Compound  Space group  Case  Functional  Remark  Result
Ag2(O2)F3  P-1  -  r²SCAN  has imaginary modes; without LO-TO splitting  highest zone-center phonon 1436 cm⁻¹
Na3Y3(BO3)4  P63mc  -  r²SCAN  -  largest longitudinal e 0.65 C/m²; largest longitudinal d 7.3 pC/N; largest shear d 6.6 pC/N; size of hydrostatic d 4.7 pC/N; largest longitudinal g 70.5 mV m/N; largest thickness coupling k2 3.9 %
rock-salt ScS  Fm-3m  at 300 K  r²SCAN  metallic, and in good metals electrons carry most of the heat; the lattice part leaves out scattering by electrons, so may be too high  electronic thermal conductivity by Wiedemann Franz at 300 K 22 W/(m K); lattice thermal conductivity 48 W/(m K); isotopically pure lattice thermal conductivity 48 W/(m K); lattice thermal conductivity in 100 nm grains 15 W/(m K); lattice thermal diffusivity 23 mm²/s; isochoric heat capacity 2.11 MJ/(m³ K); heat capacity weighted anharmonic linewidth percent of frequency 1.6
Sr2Sb2O2Se3  C2/m  -  r²SCAN  has imaginary modes  most imaginary phonon frequency -56 cm-1; highest phonon frequency 634 cm-1; highest longitudinal phonon frequency at gamma 634 cm-1